{"formula": "intermetallic SrLa₄", "sg": "I4/mmm, no. 139", "case": "Y replacing Sr (YSr), sublattice concentration 1/5", "xc": "DFT (PBEsol)", "DOS within ~0.4 eV of EF [states/eV per atom]": 1.571}
{"formula": "TiV3O6", "sg": "R3m", "case": "Mg substituting for V (site 1 of 3), 1 in 9", "xc": "r2SCAN+rVV10", "remark": "doubtful", "DOS spin polarization near EF [%]": 66.83, "cell spin magnetic moment [μ_B]": 7.971}